Simulation summary

1. monoclinic Bi₂BaB₄O₁₀ in P2₁/c, monoclinic, (010) face, top layer O (out of BaBO₂), then a half-occupied layer of O, O, BaBO (out of BaBO₂) and B: r2SCAN γ_surf 0.94 J/m^2
2. trigonal Bi₃Ca₉N₂ in P-3m1, trigonal, (10-10) face, top layer a half-occupied layer of CaBi, then 2 Ca: r2SCAN+rVV10 γ_surf 0.76 J/m^2
3. tetragonal Fe₂ErSi₂ in I4/mmm, tetragonal, (001) face, top layer a half-occupied layer of Er, then Si: r2SCAN γ_surf 2.19 J/m^2
4. hexagonal ReBaH₉ in P6₃/mmc, hexagonal, (10-12) face, top layer H, then 2 H and 2 H: r2SCAN γ_surf 0.37 J/m^2
5. Ta5Se8 in C2/m, (11-1) surface, ending in Se over Se and TaSe2: r2SCAN γ_surf 0.38 J/m^2
6. monoclinic Pd₄Ca₄Si₃ in C2/c, monoclinic, (001) face, top layer a half-occupied layer of Si, then CaPd: r2SCAN γ_surf 1.19 J/m^2
7. delafossite AgYbO₂, (01-12) face, top layer O, then YbAg: r2SCAN γ_surf 0.80 J/m^2
8. orthorhombic NiSc₃C₄ in Immm, orthorhombic, (112) face, top layer C, then Sc: r2SCAN γ_surf 1.57 J/m^2
9. orthorhombic BaFe₃P₃O₁₂ in Imma, orthorhombic, (010) face, top layer a half-occupied layer of O, then a half-occupied layer of BaPO₂, a half-occupied layer of O and FeO₂: r2SCAN+U γ_surf 0.63 J/m^2
10. AgSn2TeS3 in R-3m, (01-15) surface, ending in half a plane of Sn over 2 S: r2SCAN+rVV10 γ_surf 0.47 J/m^2
11. FeTaO4 in P2/c, (010) surface, ending in 2 O over Fe: r2SCAN+U γ_surf 0.93 J/m^2
12. monoclinic UPb₂TeO₈ in P2₁/c, monoclinic, (001) face, top layer O, then Pb: r2SCAN γ_surf 0.64 J/m^2
13. monoclinic CoNaCs₂F₆ in C2/m, monoclinic, (11-1) face, top layer Cs, then F: r2SCAN+U γ_surf 0.29 J/m^2
14. monoclinic CoCaN₃ in C2/m, monoclinic, (001) face, top layer N, then N: r2SCAN γ_surf 0.52 J/m^2
15. orthorhombic NbH in Cccm, orthorhombic, (110) face, top layer a half-occupied layer of Nb, then NbH₂: r2SCAN γ_surf 2.35 J/m^2
16. hexagonal Sc₂H₃P₃O₉ in P6₃/m, hexagonal, (11-22) face, top layer H (out of H₂O₂), then O, O (out of PO), HO (out of HPO), Sc₂PO, O, P (out of HPO), P (out of PO), HO₂ (out of H₂O₂) and 2 O: r2SCAN γ_surf 0.42 J/m^2
17. monoclinic Ga₂Se₅ in C2/m, monoclinic, (20-1) face, top layer Se, then Se and Ga: r2SCAN+rVV10 γ_surf 0.15 J/m^2
18. monoclinic Cu₂Mg₃Sr₂ in C2/m, monoclinic, (20-1) face, top layer a half-occupied layer of Sr, then Mg: r2SCAN γ_surf 0.70 J/m^2
19. tetragonal Al₂Pd₃Mg in P4/mmm, tetragonal, (001) face, top layer a half-occupied layer of Mg, then Pd: r2SCAN γ_surf 1.49 J/m^2
20. monoclinic PbAg₂O₂ in C2/c, monoclinic, (20-1) face, top layer a half-occupied layer of PbO₂, then 2 Ag, PbO₂ and 2 Ag: r2SCAN γ_surf 0.74 J/m^2
21. triclinic Li₂Cs₂GeO₄ in P-1, triclinic, (001) face, top layer Cs, then O: r2SCAN γ_surf 0.32 J/m^2
22. ullmannite-type PdSbS in P2₁3, cubic, (110) face, top layer S, then Pd₂SbS: r2SCAN γ_surf 0.74 J/m^2
23. orthorhombic SrSi₆ in Cmcm, orthorhombic, (100) face, top layer SrSi₆, then SrSi₆: r2SCAN γ_surf 0.84 J/m^2
24. MnIr4 in I4/m, (110) surface, ending in half a plane of Mn over Ir: r2SCAN γ_surf 2.96 J/m^2